When an In atom (bonded to 6 O at 2.06 to 2.42 Å) in low-density a-InGaZnO4 (ρ = 5.53 g/cm³) (defect-free quenched configuration #7) is calculated with DFT (r2SCAN) (remark: such values missed their lab check, which had only other elements; a learned potential made the glass), the indium-115 quadrupolar coupling C_Q is -227 MHz and the EFG tensor asymmetry is 0.58.